First-principles data

When 1-hexyne adsorbed on amorphous SiO2 surface with an OH density of 4.1 nm⁻² (1.45 nm² surface unit cell) is calculated with optB88-vdW//r²SCAN+rVV10 (remark: not checked against measurements; one patch of a glass that a learned potential made; the slab has a lower form), the adsorption energy for molecular (undissociated) adsorption, negative if favourable is -1.14 eV.